Calculated properties

HSE06+D3 predicts that SnIBr$_2$ (C2/m) has an average distance from the Sn site to its 4 nearest neighbors of 2.606 Å.